Calculations on CaAgCu3Ni [Cm] with r²SCAN yield a density of states within about 0.4 eV of the Fermi level of 0.341 states/eV per atom, a shear modulus (Hill average) of 47.59 GPa, a Young's modulus (Hill average) of 124.6 GPa, an energy of mixing from CaAgCu4 and CaAgNi4 in the F-43m structure of -17.11 meV/atom, a Poisson's ratio (Hill average) of 0.309 and a longitudinal speed of sound in a polycrystal of 4.777 km/s.
Calculations on Ag substituting for Rh in WRh3 [P63/mmc] (1 in 18) with GGA-PBEsol yield a density of states within about 0.4 eV of the Fermi level of 0.699 states/eV per atom.
Calculations on the point defect Vac_{Rh}^0 in Ca2Rh6B [Fm-3m] (supercell size: 36 atoms) with HISS yield a density of states within about 0.4 eV of the Fermi level of 0.457 states/eV per atom.
Calculations on the point defect Cr_{Sn} in Ti3Sn [Pm-3m] (site fraction 1/8) with optB86b-vdW yield a density of states within about 0.4 eV of the Fermi level of 1.387 states/eV per atom.
With GGA-PBEsol, we obtain for the point defect Ag_{Pd} (4-fold site) in Y2Pd3ZnSi4 [P-4m2] (site fraction 1/12) a density of states within about 0.4 eV of the Fermi level of 0.323 states/eV per atom.
Calculations on the point defect Vac_{Sc}^0 (site 2 of 2) in Sc2Ru4GaAl [P4/mmm] (supercell size: 32 atoms) with r²SCAN yield a density of states within about 0.4 eV of the Fermi level of 0.703 states/eV per atom.
With GGA-PBEsol, we obtain for the point defect Ti_{Ta} in TaB [Cmcm] (site fraction 1/14) a density of states within about 0.4 eV of the Fermi level of 0.196 states/eV per atom.
With AM05, we obtain for the point defect Te_{Pd}^0 (6-fold site) in MgPd7As2Te2 [I4/mmm] (supercell size: 24 atoms) a density of states within about 0.4 eV of the Fermi level of 0.399 states/eV per atom.
Calculations on the point defect Ge_{Al} in AlSi2O6 [C222] (site fraction 1/4) with DFT-LDA yield a density of states within about 0.4 eV of the Fermi level of 0.536 states/eV per atom.
Calculations on the point defect Ir_{W} in hP12-WB2 [P6_3/mmc] (site fraction 1/16) with DFT-LDA yield a density of states within about 0.4 eV of the Fermi level of 0.277 states/eV per atom.
With HSE03, we obtain for P substituting for Se (4-fold site) in Bi5Se8 [F-43m] (12.5% P) (remark: doubtful: the average over energy may be far from the value at the Fermi level itself, and can even change the other way) a density of states within about 0.4 eV of the Fermi level of 0.303 states/eV per atom.
Calculations on TiTa5 [P2_1/m] with r²SCAN yield a density of states within about 0.4 eV of the Fermi level of 1.370 states/eV per atom.
Calculations on the point defect Cd_{Pb} (14-fold site) in Li8Pb3 [C2/m] (site fraction 1/9) with OFR2 yield a density of states within about 0.4 eV of the Fermi level of 0.264 states/eV per atom.
Calculations on the point defect Pt_{Rh} in La2RhZn3 [Pmm2] (site fraction 1/4) with GGA-PBEsol yield a density of states within about 0.4 eV of the Fermi level of 0.729 states/eV per atom.
Calculations on the point defect Hf_{Zr} in ZrPt6Sn [P4/mmm] (site fraction 1/4) with GGA-PBEsol yield a density of states within about 0.4 eV of the Fermi level of 0.309 states/eV per atom.
Calculations on Ca2CuGa3Al4 [C222] with GAM yield a density of states within about 0.4 eV of the Fermi level of 0.321 states/eV per atom.
With r²SCAN, we obtain for Sr3Cu2O5 [Immm] a density of states within about 0.4 eV of the Fermi level of 0.190 states/eV per atom.
With DFT-LDA, we obtain for CaCu4Al7Pb [P1] (far pair) (remark: doubtful: the cells may differ in a second way, such as a distortion that only some of them made, so their differences needn't come from the stated change) a density of states within about 0.4 eV of the Fermi level of 0.290 states/eV per atom.
Calculations on the point defect Ca_{Pd} (site 2 of 2) in TiAl3-type Pd3In (site fraction 1/24) with TM yield a density of states within about 0.4 eV of the Fermi level of 0.447 states/eV per atom.
With mBEEF, we obtain for the point defect O_{N} (site 3 of 6) in Ta5W2CN6 [P3m1] (doped with 16.7% oxygen) a density of states within about 0.4 eV of the Fermi level of 0.304 states/eV per atom.
Calculations on the point defect Mo_{Ti} in Ti2ZnN [P6_3/mmc] (site fraction 1/16) with HSE yield a density of states within about 0.4 eV of the Fermi level of 0.377 states/eV per atom.
Calculations on the point defect Au_{Ge} in In4GeS3 [Pmmn] (site fraction 1/4) with HSE yield a density of states within about 0.4 eV of the Fermi level of 0.160 states/eV per atom.
With r²SCAN+D4, we obtain for the point defect Ca_{K} in K2AuBr4 [P4/mmm] (site fraction 1/8) a density of states within about 0.4 eV of the Fermi level of 0.273 states/eV per atom.
With r²SCAN, we obtain for LaFeCoAsN [Cmc2_1] a density of states within about 0.4 eV of the Fermi level of 0.610 states/eV per atom, a spin polarisation near the Fermi level of -28.26 % and a largest spin moment on one atom of 2.875 μB.